crystal; space group; method; result
RhCu11; C2/m; r2SCAN; "second-order elastic constant C44 83.7 GPa; second-order elastic constant C55 60.1 GPa; second-order elastic constant C66 44.7 GPa; second-order elastic constant C15 21.7 GPa; second-order elastic constant C25 21.5 GPa; second-order elastic constant C35 -40.6 GPa"
PbZn2(BO3)2; Pccn; r2SCAN; "second-order elastic constant C11 159 GPa; second-order elastic constant C12 38.1 GPa; second-order elastic constant C13 26.5 GPa; second-order elastic constant C22 57.9 GPa; second-order elastic constant C23 28.3 GPa; second-order elastic constant C33 95.5 GPa"